Calculated properties

We ran PBEsol ΔSCF on r2SCAN+rVV10 geometries on a C atom (in C6H17N3Sn; bonded to 3 H and N; one of 5 alike) of the adsorbed product of the step O-Sn(NMe2)3* + H → O-Sn(NMe2)2(NMeCH2)* + H2 (earlier: Sn(NMe2)4 binds at O-H and loses NMe2 as HNMe2) on silanol-terminated SiO$_2$ (α-cristobalite, (101) face) with 4.9 single ≡Si–OH sites per nm² (coverage 0.61 per nm²) (remark: not checked against measurements; the product may have lower forms) and found that its core-level C 1s binding-energy shift (relative to C bonded to 3 H and N in gaseous Sn(NMe2)4) is 0.39 eV.